Computed values

SCAN+rVV10 predicts that RbReF6 (Fm-3m) has a formation energy of -2.48 eV/atom.

DFT (LDA) gives Co2Ag3Ru (P3m1, no. 156) (remark: doubtful: it includes the strain energy of another functional's geometry) a formation energy of 0.31 eV/atom.

PET-MAD-S 1.6 (machine-learned potential) gives BaCdNH (P63mc) a formation energy of -0.27 eV/atom.

WC predicts that Na9AsTe3 (Pm-3m) (remark: doubtful: it includes the strain energy of another functional's geometry) has a formation energy of -0.73 eV/atom.

DFT-PBEsol gives V2MoZrN4 (P-6m2) a formation energy of -1.07 eV/atom.

MACE-MPA-0 (machine-learned potential) predicts that Pt6TiNb (P4/mmm, no. 123) has a formation energy of -0.69 eV/atom.

DFT (r2SCAN) gives ordered Hf0.25Zr0.25Ti0.5Si2 (Pm, no. 6) a formation energy of -0.55 eV/atom.

OFR2 gives Au5Co (P4/mmm, no. 123) a formation energy of 0.08 eV/atom.

r2SCAN+rVV10 gives InAl2N2Sb (P3m1) a formation energy of -0.30 eV/atom.

DFT-PBEsol predicts that ZrLiRbF6 (P312, no. 149) has a formation energy of -3.43 eV/atom.

DFT (LDA) predicts that ordered PbS0.25Se0.25Te0.5 (Imm2, no. 44) (remark: doubtful: it includes the strain energy of another functional's geometry) has a formation energy of -0.46 eV/atom.

vdW-DF-cx predicts that Bi3S4 (C2/m) has a formation energy of -0.52 eV/atom.